formula	symmetry	case	method	result
AuAg7InSn	Pm	+0.8% uniaxial strain along [001]	r²SCAN	a-axis length 5.095 Å; b lattice parameter 3.132 Å; unit-cell parameter c 11.96 Å; volumetric mass density 10.39 g/cm^3; average nearest-neighbor distance 2.888 Å; shortest bond length from In to its first coordination sphere 2.981 Å
tungsten trisulfide (WS3)	P6/mmm	-	GGA-PBEsol	a-axis length 9.027 Å; unit-cell parameter c 4.637 Å; volumetric mass density 4.263 g/cm^3; average nearest-neighbor distance 2.323 Å; shortest bond length from S to its first coordination sphere 2.318 Å; distance from S to its farthest first-shell neighbor 2.328 Å
ordered W0.5Mo0.5N	P-3m1	-2% biaxial strain in the (0001) plane	GGA-PBEsol	a-axis length 2.775 Å; unit-cell parameter c 5.768 Å; volumetric mass density 13.29 g/cm^3; average nearest-neighbor distance 2.154 Å; shortest bond length from Mo to its first coordination sphere 2.157 Å; distance from Mo to its farthest first-shell neighbor 2.157 Å
ZnGa2S4	-	sheet	GGA-PBEsol	a-axis length 3.654 Å